First-principles data

We ran r2SCAN on Mn6ZnGaN2 (Fm-3m) and found that its G is 73 GPa and its E is 182 GPa.
When Ti3TaGa2N2 (P3m1) is calculated with r2SCAN, the G is 115 GPa and the E is 286 GPa.
When distorted antiperovskite Ca3AsN is calculated with r²SCAN+rVV10, the G is 50 GPa and the E is 121 GPa.
We ran r2SCAN on RuIn2 (Fddd) and found that its G is 54 GPa and its E is 142 GPa.
When chalcopyrite CdSiAs2 is calculated with r²SCAN+rVV10, the G is 34 GPa and the E is 89 GPa.
When Zr5N2 (C2/c) is calculated with r2SCAN, the G is 74 GPa and the E is 192 GPa.
When Lu4Hf3O12 (P-1) is calculated with r2SCAN, the G is 83 GPa and the E is 217 GPa.
When Ca3Ir4Ge4 (I-43m) is calculated with r2SCAN, the G is 45 GPa and the E is 121 GPa.
We ran r2SCAN on Zr3RuSi3 (Pnma) and found that its G is 94 GPa and its E is 238 GPa.
We ran r²SCAN+rVV10 on FeSn3Ge8Te12 (P1) and found that its G is 21 GPa and its E is 51 GPa.
When Ba3MnO5 (I4/mcm) is calculated with r²SCAN+U, the G is 36 GPa and the E is 95 GPa.
When Mg2Au3Ga (P-3m1) is calculated with r2SCAN, the G is 17 GPa and the E is 48 GPa.
When vacancy-ordered double perovskite Rb2PdBr6 (Fm-3m) is calculated with r²SCAN+rVV10, the G is 10 GPa and the E is 25 GPa.
We ran r2SCAN on ZrSb (P213) and found that its G is 61 GPa and its E is 155 GPa.
When ZrTiCu (I4mm) is calculated with r2SCAN, the G is 53 GPa and the E is 138 GPa.
We ran r²SCAN+rVV10 on K3TaTe2Se2 (Fmm2) and found that its G is 6 GPa and its E is 17 GPa.
When YBiFe6(BO3)8 (P2) is calculated with r²SCAN+U, the G is 63 GPa and the E is 169 GPa.
We ran r2SCAN on La2Cu2Ag (Cmmm) and found that its G is 17 GPa and its E is 46 GPa.
We ran r2SCAN on Tb4As3S (I4/mmm) and found that its G is 61 GPa and its E is 148 GPa.
We ran r2SCAN on Rh3Sn2Si (P1) and found that its G is 58 GPa and its E is 151 GPa.
When UNiOs2 (P4/mmm) is calculated with r2SCAN, the G is 117 GPa and the E is 306 GPa.
When GaIr2O6 (P321) is calculated with r2SCAN, the G is 114 GPa and the E is 297 GPa.
When half-Heusler MnCoSb is calculated with r2SCAN, the G is 61 GPa and the E is 153 GPa.
We ran r2SCAN on GeSiTe3 (P21/c) and found that its G is 5 GPa and its E is 13 GPa.
We ran r2SCAN on UTaC2 (R-3m) and found that its G is 153 GPa and its E is 375 GPa.
We ran r2SCAN on BaAg2Au3 (Cmcm) and found that its G is 21 GPa and its E is 56 GPa.
When CaAuAs (P63/mmc) is calculated with r2SCAN, the G is 32 GPa and the E is 83 GPa.
We ran r2SCAN on Sc4NiTe (P21/m) and found that its G is 38 GPa and its E is 99 GPa.
We ran r2SCAN on LaIr3B2 (P6/mmm) and found that its G is 114 GPa and its E is 296 GPa.
When CoAl3 (P63/mmc) is calculated with r2SCAN, the G is 80 GPa and the E is 202 GPa.
When Pb2Bi2Te5 (P-3m1) is calculated with r²SCAN+rVV10, the G is 21 GPa and the E is 53 GPa.
When YIr3Ga2 (P6/mmm) is calculated with r2SCAN, the G is 97 GPa and the E is 249 GPa.